| Crystal | System | Theory | Remark | Bottom of the slab's unoccupied states relative to vacuum at the end of the step, with any evolved gas removed [eV] |
|---|---|---|---|---|
| Si(110), with one H on each top Si atom | etch step (*Si)(*SiH)2SiH + H2O(g) + H2O(g) → (*Si)(*SiH)SiH(OH) + *SiH2 + H2O(g) (H2O breaking the Si-Si chain bond, with a second H2O as the proton's relay), 1.25 nm² cell | HSE06-D3(BJ)//r2SCAN+rVV10 | its k-points omit Γ, so the gap may be too wide | -3.18 |